At the PET-OMat-S (machine-learned potential) level, Zr$_{3}$Zn [Pmmm] shows an atomic volume of 20.8 A^3/atom.

At the DFT-PBEsol level, MoRh$_{2}$ [Immm] shows an atomic volume of 14.0 A^3/atom.

At the DFT-PBEsol level, TiRhCu [C2/c] (+3% biaxial strain in the (010) plane) shows a DOS within ~0.2 eV of E$_{F}$ of 0.529 states/eV per atom, an E$_{strain}$ of 25.34 meV atom⁻¹ and a ⟨σ$_{∥}$⟩ (tension positive) of 9.476 GPa.

According to DFT-HSE06, rhombohedral PbRaSe2 [R-3m, No. 166] has an atomic volume of 34.4 A^3/atom.

At the DFT-r2SCAN level, ZnAgCu [P3m1] shows a theoretical band gap of 0.00 eV.

According to DFT-PBEsol, V$_{2}$MoRe [F$\bar{4}$3m] has an atomic volume of 13.9 A^3/atom.

At the N12-SX level, BiGaO$_{3}$ [Pcca] shows a theoretical min. direct gap of 3.488 eV.

At the DFT-PBEsol level, Zn$_{2}$PBr [I$\bar{4}$2d] (-1.5% axial strain along [001] at fixed cross-section) (remark: without LO-TO splitting) shows a maximum zone-center phonon frequency (no LO-TO splitting) of 413 1/cm.